Compound & Symmetry & System & Theory & Result & lab value \\
\hline
TaWSe$_{4}$ & C2/m, #12 & - & PBE+D3(BJ) & V/N 20.5 Å3/atom & - \\
ordered Al$_{0.25}$Ga$_{0.75}$As (010) & Cm, #8 & 4.0 Å film & HSE06@PBE & computed minimum vertical band gap 2.520 eV & Al0.25Ga0.75As (alloy, F-43m): band gap = 1.81 eV (film, 300 K, direct, reflectivity) \\
HfSSe & Cm & - & PBE+D3(BJ) & lattice constant a 18.98 Å; b lattice parameter 3.658 Å; c-axis lattice parameter 5.962 Å; ρ 6.968 g/cc; average nearest-neighbor distance 2.574 Å; interaxial angle β in the conventional cell 90.18 ° & - \\
Sn2PtS6 & P-3m1 & N substituting for S (site 1 of 3), 1 in 24 & PBE+D3(BJ) & lattice constant a 3.615 Å; c-axis lattice parameter 16.35 Å; mean distance between the dopant and its 3 nearest neighbours 2.138 Å; per-atom volume change ΔV/V$_{0}$ -1.398 % & - \\